Simulation summary

yttrium osmium germanide Y₂Os₃Ge₅ (space group No. 15) by r²SCAN => formation energy per atom -0.50 eV per atom
RbSbSiO₅ (space group No. 33) by r2SCAN, static, by perturbation theory => zero-frequency second-order non-linear optical coefficient d of the powder 0.07 pm/V, static-limit second-order nonlinear coefficient d for identical polarisations at the optimum orientation 0.11 pm/V